the reaction CH3C(CH)CH2* → CH3C(CH)CH* + H* on Al/Ni-terminated NiAl(110) by harmonic transition-state theory on RPBE//rev-vdW-DF2 → log10 k_fwd (s⁻¹) at 200 °C 7.4, log10 k_fwd (s⁻¹) at 300 °C 8.4, log10 k_fwd (s⁻¹) at 400 °C 9.2, log10 of the reverse rate coefficient in s⁻¹ per surface site at 300 °C, for unit coverages of the reacting species 8.5
polar orthorhombic (Pca21) ZrO2 with Sc on 6.25% of the cation sites and Nb on 6.25% of the cation sites, stress-free, one quasi-random Zr28Sc2Nb2O64 cell, single domain, axis 1 the long one and 3 along the polarization as counted from fluorite by r²SCAN (remark: not checked against measurements) → elastic constant C11 335 GPa, elastic constant C22 380 GPa, elastic constant C33 375 GPa, elastic constant C23 123 GPa, elastic constant C13 94 GPa, elastic constant C12 126 GPa